With binary-encounter-Bethe (BEB) theory on Hartree-Fock orbitals with an ωB97M-V threshold, we obtain for gaseous Zn(NEtMe)2 (name: bis(ethylmethylamido)zinc) (remark: not checked against measurements) an electron collisional ionisation rate coefficient in a Maxwellian plasma with kT_e = 2 eV of 1.2e-15 m³/s, an electron collisional ionisation rate coefficient in a Maxwellian plasma with kT_e = 3 eV of 6.6e-15 m³/s, an electron collisional ionisation rate coefficient in a Maxwellian plasma with kT_e = 5 eV of 3.5e-14 m³/s and an electron collisional ionisation rate coefficient in a Maxwellian plasma with kT_e = 10 eV of 1.7e-13 m³/s.

Calculations on gaseous RhO3 (name: rhodium trioxide) with B2GP-PLYP-D3(BJ)//ωB97X-D3(BJ) (remark: not checked against measurements; a ground state's spin is unsure) yield an IE_ad of 11.43 eV.

Calculations on the reaction O-H* + HfCp2Me2 → O-Hf(C5H5)2Me* + CH4 (HfCp2Me2 = bis(cyclopentadienyl)dimethylhafnium) on Cu2O(100) surface bearing 5.6 bridging OH groups per nm², representing the native oxide of copper (lateral cell area: 1.43 nm²) with r²SCAN+rVV10 yield a bond distance of the new Hf-O bond in the final state of 1.97 angstrom.

Calculations on the reaction C5H9O2* + H2 → tBuCOOH + H* at a full inhibitor layer of pivalic acid (bound by tBuCOOH + OH* → C5H9O2* + H2O; 3.6 per nm²) on a-Al2O3 (7.2 OH/nm²) (lateral cell area: 1.11 nm²) with HSE06-D3(BJ)//r²SCAN+rVV10 (remark: r2SCAN+rVV10 missed its lab check on layers' densities and losses; a higher saddle may lie on the way; one patch of a glass that a learned potential made; the slab has a lower form) yield an activation barrier relative to the adsorbed state of 1.21 eV and a transition-state level, with the zero of energy at the separated reactants of 1.16 eV.

With DD-PBE0 on HSE06 geometries, we obtain for Co on Ga's site in wurtzite GaN in P63mc (charge -1, spin 3/2, about C3v symmetry, nucleus: Co with 4 N at 2.02 to 2.03 Å, part of the defect and with the most spin) (remark: not checked against measurements) a CQ(⁵⁹Co) of -3.43 MHz.

Calculations on the gas-phase reaction BF3(NMe3) → BF3 + NMe3 with PBE0-D3(BJ) (remark: this method missed its lab check) yield a bond dissociation enthalpy, ΔH_298 of 115.8 kJ mol⁻¹ and a reaction entropy at a temperature of 298 K and a pressure of 1 bar of 176 J/(mol K).

Calculations on the gas-phase dissociative ionization e⁻ + IrCp(cod) → Ir(cod)⁺ + Cp + 2 e⁻ (cod: 1,5-cyclooctadiene) with r²SCAN-D4//ωB97X-D3(BJ) (remark: not checked against measurements) yield a 0 K thermochemical limit for the reaction of 10.58 eV.

With r²SCAN+rVV10, we obtain for a top Al atom (originally bonded to 5 F) carrying 3 NMe2 (the surface has 3 F fewer) on 5-coordinate surface site on α-AlF3(01-12) (lateral cell area of 1.92 nm²) (remark: a state may be metastable) a Bader charge q of the aluminum atom of 2.53 e, a summed ligand Bader charge of -2.35 e, an outward atomic displacement of Al of 2.40 angstrom, a shortest Al-surface bond distance, d_min of 1.78 angstrom and a number of bonds still linking the Al atom to the surface of 1.